Compound, Space group, Theory, Result
Sc5Mg4Rh, P4/mmm, r2SCAN meta-GGA, free-carrier plasma energy without interband screening 3.66 eV; minimum unscreened ħω_p over polarizations 3.51 eV; lowest bulk plasmon energy 11.88 eV; localized surface plasmon resonance quality factor −ε_1/ε_2 at 633 nm 0.27; solar absorptance at zero transmittance 42 %; T_lum (film thickness 10 nm) 34 %
MgMn4Zr, #216, r2SCAN meta-GGA, free-carrier plasma energy without interband screening 1.94 eV; lowest bulk plasmon energy 14.75 eV; localized surface plasmon resonance quality factor −ε_1/ε_2 at 633 nm 0.31; solar absorptance at zero transmittance 39 %; T_lum (film thickness 10 nm) 24 %; average interband ε₂ between 800 and 2500 nm 48
Pd3Sc2Ti, #65, r2SCAN meta-GGA, free-carrier plasma energy without interband screening 4.50 eV; minimum unscreened ħω_p over polarizations 3.23 eV; lowest bulk plasmon energy 10.90 eV; localized surface plasmon resonance quality factor −ε_1/ε_2 at 633 nm 0.53; solar absorptance at zero transmittance 43 %; T_lum (film thickness 10 nm) 48 %
Ag9SrZn2, #141, r2SCAN meta-GGA, free-carrier plasma energy without interband screening 4.60 eV; minimum unscreened ħω_p over polarizations 4.33 eV; lowest bulk plasmon energy 7.40 eV; localized surface plasmon resonance quality factor −ε_1/ε_2 at 633 nm 3.6; solar absorptance at zero transmittance 13 %; T_lum (film thickness 10 nm) 44 %
CuNi2Y5, #140, r2SCAN meta-GGA, free-carrier plasma energy without interband screening 2.26 eV; lowest bulk plasmon energy 12.59 eV; localized surface plasmon resonance quality factor −ε_1/ε_2 at 633 nm 0.31; solar absorptance at zero transmittance 39 %; T_lum (film thickness 10 nm) 29 %; width of the photon-energy range with hyperbolic dispersion 0.00 eV
Sr3Cu4Si4, Immm, r2SCAN meta-GGA, free-carrier plasma energy without interband screening 3.92 eV; minimum unscreened ħω_p over polarizations 3.21 eV; lowest bulk plasmon energy 13.44 eV; localized surface plasmon resonance quality factor −ε_1/ε_2 at 633 nm 0.14; solar absorptance at zero transmittance 46 %; T_lum (film thickness 10 nm) 43 %
Sc3PtIn2, Cmmm, r2SCAN meta-GGA, free-carrier plasma energy without interband screening 2.88 eV; minimum unscreened ħω_p over polarizations 2.47 eV; lowest bulk plasmon energy 12.44 eV; solar absorptance at zero transmittance 46 %; T_lum (film thickness 10 nm) 26 %; width of the photon-energy range with hyperbolic dispersion 0.00 eV
Mg2SnTi, #123, r2SCAN meta-GGA, free-carrier plasma energy without interband screening 2.49 eV; lowest bulk plasmon energy 13.79 eV; solar absorptance at zero transmittance 48 %; T_lum (film thickness 10 nm) 22 %; average interband ε₂ between 800 and 2500 nm 19
AlCo4Y, #216, r2SCAN meta-GGA, free-carrier plasma energy without interband screening 3.28 eV; lowest bulk plasmon energy 15.38 eV; localized surface plasmon resonance quality factor −ε_1/ε_2 at 633 nm 0.18; solar absorptance at zero transmittance 38 %; T_lum (film thickness 10 nm) 22 %; average interband ε₂ between 800 and 2500 nm 48
CaIrPtSi2, #119, r2SCAN meta-GGA, free-carrier plasma energy without interband screening 4.21 eV; minimum unscreened ħω_p over polarizations 4.02 eV; lowest bulk plasmon energy 16.94 eV; localized surface plasmon resonance quality factor −ε_1/ε_2 at 633 nm 0.15; solar absorptance at zero transmittance 46 %; T_lum (film thickness 10 nm) 31 %
InNi4Tm, #216, r2SCAN meta-GGA, free-carrier plasma energy without interband screening 3.47 eV; lowest bulk plasmon energy 14.36 eV; localized surface plasmon resonance quality factor −ε_1/ε_2 at 633 nm 0.56; solar absorptance at zero transmittance 39 %; T_lum (film thickness 10 nm) 34 %; average interband ε₂ between 800 and 2500 nm 52
BHf2Ir4Ni2, #139, r2SCAN meta-GGA, free-carrier plasma energy without interband screening 2.81 eV; minimum unscreened ħω_p over polarizations 2.14 eV; lowest bulk plasmon energy 14.52 eV; solar absorptance at zero transmittance 46 %; T_lum (film thickness 10 nm) 14 %; width of the photon-energy range with hyperbolic dispersion 0.00 eV